Calculated properties

At the DFT-r2SCAN level, hexagonal Al3 Pd2 Sc3 Si1 (space group #189) shows a mean Bader basin volume (Sc) of 11.2 Å³, a mean Bader basin volume (Pd) of 28.5 Å³, a mean Bader basin volume (Al) of 12.6 Å³ and a mean Bader basin volume (Si) of 29.2 Å³.
According to r²SCAN+rVV10, NaTl2F3 (space group Immm) has an electron mass within layers of 0.23 m_e, an electron density of states mass of 0.93 m_e, an effective density of conduction states at 300 K of 2.2e+19 per cm³, a distance to the next conduction band of 0.71 eV, a hole mass of 0.59 m_e and a hole mass within layers of 0.40 m_e.
According to DFT-r2SCAN, monoclinic N6 Na3 Pa1 U2 (space group #12) has an electron mass (along b) of 4.3 m_e, an electron mass (along a) of 4.5 m_e and an electron mass (normal to the ab plane) of 49 m_e.
At the DFT-r2SCAN level, tetragonal Er1 Pt2 Si2 (space group #129) shows a shear modulus of 26.4 GPa, a Young's modulus of 75.2 GPa, a Poisson ratio of 0.43, a density of 12 g/cm³, a hydrostatic bulk modulus of 168 GPa and a universal anisotropy index of 25.
According to r²SCAN+U+rVV10 shifted to the HSE06 gap, rhombohedral I6 Mn1 Rb2 Sr1 (space group #148) has an onset of direct absorption at 1 per μm of 4.45 eV, a calculated onset above band gap of 0.10 eV, an onset of direct absorption at 10 per μm of 4.65 eV, a direct absorption at 589 nm of 0.00 per μm and an efficiency of an ideal solar cell 0.5 μm thick by direct absorption of 0.0 %.
At the DFT-r2SCAN level, tetragonal In3 Pd1 Rh2 (space group #123) shows an interband ε2 (3 eV) of 9.4 and an interband ε2 (5 eV) of 9.0.
According to DFT-r2SCAN, tetragonal Cu3 Ge4 La2 Zn1 (space group #115) has a states at the Fermi level of 0.28 per eV per atom.
At the r²SCAN+U level, cubic F6 Ni1 Rb2 Zn1 (space group #225) shows a mean Bader basin volume (Rb) of 21.2 Å³, a mean Bader basin volume (Zn) of 8.5 Å³, a mean Bader basin volume (Ni) of 8.8 Å³ and a mean Bader basin volume (F) of 12.9 Å³.
According to r²SCAN+rVV10, monoclinic Ag1 Te3 Zn2 (space group #9) (remark: metallic, and in good metals electrons carry most of the heat) has a bulk over shear modulus of 4.67, a longitudinal sound speed of 3.31 km/s, a transverse sound speed of 1.35 km/s, a mean sound speed of 1.53 km/s, a Debye temperature of 148 K and a minimum lattice thermal conductivity of 0.36 W/(m K).
At the DFT-r2SCAN level, MgNi2RhC (space group P4/mmm) shows a colour CIELAB (L*) of 76, a colour CIELAB (a*) of 0.00, a colour CIELAB (b*) of 4 and a colour CIELAB (C*) of 4.
At the DFT-r2SCAN level, orthorhombic Co1 Ni1 Si1 (space group #62) shows a formation energy of -0.42 eV per atom.
At the DFT-r2SCAN level, Hf2TiRh3 (space group P-3m1) shows a volume of 16.4 Å³ per atom.